Calculated properties

r2SCAN+rVV10 run on α-quartz SiO2(10-10) with 7.6 vicinal silanols per nm², band of the Si-O stretch of OH bonded to Si (the lower in wavenumber of 2 such; 3 modes per cell) at the reacting site before the step O-H* + HfCl4 → O-HfCl3* + HCl, 1.3 nm² cell (remark: not checked against measurements) finished: integrated IR absorption intensity per cell, polarised along the surface normal = 28 km/mol